First-principles data

* Pt3Ni3Ge4 (Amm2): AM05 density of states within about 0.4 eV of the Fermi energy 0.412 states/eV per atom